Computed values

- tetragonal Ta₄FeGe (space group P4/mcc): r²SCAN+SOC Ta orbital moment for magnetization along the c axis -0.011 Bohr magnetons
- Fe2NbSe3 (space group P21/m): r²SCAN+SOC orbital moment μL of Nb for spins parallel to [1 0 −0.57] -0.011 Bohr magnetons
- rhombohedral SrCo₂Si (space group R-3m): r²SCAN+SOC Si orbital moment for magnetization along the c axis 0.003 Bohr magnetons, m_orb(Si) for M ∥ a 0.000 Bohr magnetons
- ScCr2B4 (space group Immm): r²SCAN+SOC orbital moment μL of Cr for spins parallel to [1 0.92 0] -0.013 Bohr magnetons, Cr orbital moment for magnetization along the c axis -0.013 Bohr magnetons
- tetragonal Mn₂CoSi (space group I4/mmm): r²SCAN+SOC m_orb(Co) for M ∥ a 0.038 Bohr magnetons
- VFeRhPd (space group P4mm): r²SCAN+SOC Fe orbital moment for magnetization along the c axis 0.061 Bohr magnetons, m_orb(V) for M ∥ a 0.001 Bohr magnetons, m_orb(Fe) for M ∥ a 0.059 Bohr magnetons
- tetragonal ScMn₂Sn₂ (space group I4/mmm): r²SCAN+SOC Mn orbital moment for magnetization along the c axis 0.015 Bohr magnetons, Sn orbital moment for magnetization along the c axis 0.003 Bohr magnetons, m_orb(Sc) for M ∥ a -0.011 Bohr magnetons, m_orb(Mn) for M ∥ a 0.019 Bohr magnetons, m_orb(Sn) for M ∥ a 0.002 Bohr magnetons
- tetragonal FeNiAl₂ (space group P4/mmm): r²SCAN+SOC Fe orbital moment for magnetization along the c axis 0.035 Bohr magnetons, m_orb(Fe) for M ∥ a 0.037 Bohr magnetons
- trigonal Sr₃Sc₂IrO₉ (space group P-3m1): r²SCAN+SOC orbital moment μL of Ir for spins parallel to [0.35 0.70 1] -0.027 Bohr magnetons, orbital moment μL of Ir for spins parallel to [0.50 1 −0.35] -0.022 Bohr magnetons
- orthorhombic RbFeCl₄ (space group Pnma): r²SCAN+SOC orbital magnetic moment of iron with spins along the b axis 0.028 Bohr magnetons, Fe orbital moment for magnetization along the c axis 0.028 Bohr magnetons
- CrRh4Zn3 (space group P4/mmm): r²SCAN+SOC Cr orbital moment for magnetization along the c axis 0.007 Bohr magnetons, m_orb(Cr) for M ∥ a 0.002 Bohr magnetons
- Ru2MnSn (space group Fm-3m): r²SCAN+SOC Mn orbital moment for magnetization along [1 1 −1] 0.033 Bohr magnetons, Mn orbital moment for magnetization along [1 −1 0] 0.033 Bohr magnetons
- trigonal K₃Mn₂SnBr₉ (space group P-3m1): r²SCAN+SOC Mn orbital moment for magnetization along the c axis 0.015 Bohr magnetons, m_orb(Mn) for M ∥ a 0.014 Bohr magnetons
- tetragonal WCo₃ (space group I4/mmm): r²SCAN+SOC W orbital moment for magnetization along the c axis 0.023 Bohr magnetons, m_orb(W) for M ∥ a 0.009 Bohr magnetons
- triclinic YBi₂MnO₆ (space group P1): r²SCAN+SOC orbital moment μL of Mn for spins parallel to [0.71 0.60 1] -0.026 Bohr magnetons, orbital moment μL of Mn for spins parallel to [1 −0.06 −0.40] -0.004 Bohr magnetons
- orthorhombic CrNiP (space group Pnma): r²SCAN+SOC orbital magnetic moment of chromium with spins along the b axis -0.006 Bohr magnetons, m_orb(Cr) for M ∥ a -0.006 Bohr magnetons